formula  symmetry  functional  result
SrCdF4  R-3m, No. 166  DFT-PBEsol  lattice constant a 3.950 Å; lattice constant c 19.19 Å; density 5.302 g/cm³; mean distance to the nearest neighbour 2.357 Å; shortest distance between two atoms 2.306 Å
Ti2CTe2  I4/mmm, No. 139  r²SCAN+rVV10  lattice constant a 4.138 Å; lattice constant c 13.19 Å